Computed values

[DFT-r2SCAN] Ta2HgBa3O9 (P-3m1): E_form = -2.89 eV atom⁻¹
[a thermal average over PBEsol's bands (fitted to HSE06's)] AlZn2PSe2 (Cmc21), carriers: electrons: n-type conductivity effective mass from HSE06 bands = 0.169 m_0
[r2SCAN with the coupling to phonons] AlBaGe3 (I4mm), spin-orbit: if heavy: electronic heat capacity coefficient calculated with r2SCAN, after any correction for spin-orbit interaction = 5.63 mJ/(mol K²)
[DFT-r2SCAN] BaHo2NiO5 (Immm) (remark: 4f moments left out): maximum local magnetic moment = 1.53 μB, magnetisation μ_0M = 0.00 T, ferromagnetic stabilization energy relative to the lowest competing magnetic order = -89 meV per magnetic atom
[r2SCAN+rVV10] Nb4ScTe4 (I4/m), (310)-oriented surface: surface energy σ = 0.98 J m-2
[Eliashberg theory (on r2SCAN's linear response, with PBEsol's spin-orbit correction)] Ta7W (Im-3m), spin-orbit: if heavy: intrinsic coherence length ξ_0 (r²SCAN, SOC-corrected where applicable) = 74 nm, r2SCAN Fermi-surface spread of the superconducting gap Δ_k, including any spin-orbit correction = 31 %, product λ⟨ω²⟩ of EPC constant and mean square phonon frequency in r2SCAN, with any SOC correction = 177 meV²
[r2SCAN+rVV10] MgGe3Te4 (R-3m): net magnetization = 0.00 Bohr magnetons per atom
[DFT-r2SCAN] Th2SiH2S (P-6m2): bulk modulus B_0 = 101 GPa